First-principles data

Compound, Symmetry, Functional, Result
BFe6Si2, P-62m, r²SCAN, average surface energy of the equilibrium crystal shape 2.267 J/m²; Wulff area ratio A_{hkl}/A_total for the dominant form 38 %; flatness of the Wulff polyhedron 1; Wulff shape elongation 1; sphericity of the Wulff shape 0.97; E_f of a 5 nm nanoparticle -0.079 eV/atom
Ba12V4O19, C2, r²SCAN, average surface energy of the equilibrium crystal shape 0.60 J/m²; Wulff area ratio A_{hkl}/A_total for the dominant form 30 %; flatness of the Wulff polyhedron 1.025; Wulff shape elongation 1.14; sphericity of the Wulff shape 0.94; E_f of a 5 nm nanoparticle -2.788 eV/atom
C2HfTa3, P3m1, r²SCAN, average surface energy of the equilibrium crystal shape 2.50 J/m²; flatness of the Wulff polyhedron 1.09; Wulff shape elongation 1; sphericity of the Wulff shape 0.88; E_f of a 5 nm nanoparticle -0.379 eV/atom
ZrTi2O, Cmmm, r²SCAN, average surface energy of the equilibrium crystal shape 2.13 J/m²; Wulff area ratio A_{hkl}/A_total for the dominant form 22 %; flatness of the Wulff polyhedron 1.01; Wulff shape elongation 1.06; sphericity of the Wulff shape 0.95; E_f of a 5 nm nanoparticle -1.310 eV/atom
Ni3Cu7, R-3m, r2SCAN+rVV10, average surface energy of the equilibrium crystal shape 2.048 J/m²; flatness of the Wulff polyhedron 1.05; Wulff shape elongation 1; E_f of a 5 nm nanoparticle 0.201 eV/atom
AlC2Nb4, P6_3/mmc, r²SCAN, average surface energy of the equilibrium crystal shape 2.61 J/m²; Wulff area ratio A_{hkl}/A_total for the dominant form 32 %; flatness of the Wulff polyhedron 1; Wulff shape elongation 1.06; sphericity of the Wulff shape 0.94; E_f of a 5 nm nanoparticle -0.302 eV/atom
NbO6Ti2, Cmmm, r²SCAN, average surface energy of the equilibrium crystal shape 0.94 J/m²; Wulff area ratio A_{hkl}/A_total for the dominant form 38 %; flatness of the Wulff polyhedron 1.557; sphericity of the Wulff shape 0.85; E_f of a 5 nm nanoparticle -3.049 eV/atom
Cu4YZn2, I4/mmm, GGA-PBEsol, average surface energy of the equilibrium crystal shape 1.517 J/m²; Wulff area ratio A_{hkl}/A_total for the dominant form 29 %; flatness of the Wulff polyhedron 1; Wulff shape elongation 1; sphericity of the Wulff shape 0.97; E_f of a 5 nm nanoparticle -0.067 eV/atom